DFT results

Li on Al's site next to interstitial H in wurtzite AlN (space group P63mc) (in its lowest form at each charge) was studied in HSE (remark: not checked against measurements), where its relaxation volume for q = -1, EF at the VBM equals 5.4 Å3, its relaxation volume in charge state -1 with the Fermi level at the conduction band minimum equals -1.6 Å3, its strain derivative of the defect formation energy, dE_f/dε, for biaxial tension in the (001) plane, q = -1, EF at the VBM equals -203 meV/% and its dE^f/dε under [100] uniaxial tension, charge state -1, EF = EV equals -72 meV/%. Within HSE, OH on Se's site in free-standing monolayer 1T-SnSe2 (remark: a carrier spreads over the cell; such sites, shapes and spins missed their lab check) is found to have a N_↑ − N_↓ (q = 0) of 1 μB. Within r2SCAN with semicore states, an O atom (bonded to 2 In and 2 Zn at 2.01 to 2.15 Å) in amorphous In-Zn mixed oxide with a molar In-to-Zn ratio of 2:1 (defect-free, quenched sample 1) (remark: such values missed their lab check; a learned potential made the glass) is found to have a ¹⁷O quadrupolar coupling constant C_Q of -2.12 MHz. Re at the coincidence interface of Mo(110) with N-terminated TiN(111) (substituting on the most open Mo site, one solute atom per 0.98 nm², matched at 14:13 surface cells, rotated by 0.8°, TiN strained by 0.2% and -2.7%) was studied in r²SCAN (remark: not checked against measurements; an idealized interface, with no sites tried inside the TiN), where its solute binding energy relative to a substitutional site in bulk Mo, negative if bound equals -0.09 eV.